DFT results

DFT-r2SCAN run on bcc W(110)/O/bcc W(110) junction with 3.5 O atoms per nm², stacking from bottom to top, close-packed rows parallel (remark: this method missed its lab check; an idealized interface; the parted faces rebuild) finished: work of separation for the easiest cleavage plane = 5.27 J m-2